Calculated properties

| Formula | Symmetry | System | Theory | Result |
|---|---|---|---|---|
| tetragonal PPd₅Zn | P4/mmm | neutral antisite P on the Zn sublattice (PZn), 28-atom cell, from the pure elements | r2SCAN | formation energy 0.45 eV |
| Mo2Ga2C | P63/mmc | O substituting for C, 12.5% O | HSE06 | DOS within ~0.4 eV of EF 0.282 states/eV per atom |